Simulation summary

formula; space group; system; theory; result
LaZnSi; I4_1md; (110) surface, 6.0 Å film; PET-MAD-S 1.6 (machine-learned potential); surface energy per unit area 1.15 J/m^2
Sr2ZrAlO6; I4/mmm; substitutional N on the O site, 1 in 18; DFT-r2SCAN; substitutional energy 5.22 eV
Rh3Si; I4/mcm; (101) surface, 6.5 Å film; DFT-r2SCAN; "avg. NN distance r_NN 2.386 Å; slab thickness d between the centres of the outermost atoms 4.642 Å; minimum atomic pair distance r_min 2.334 Å"
monoclinic ZrO2; P2_1/c; substitutional Ca on the Zr site, 1 in 8; DFT-r2SCAN; substitutional energy 6.88 eV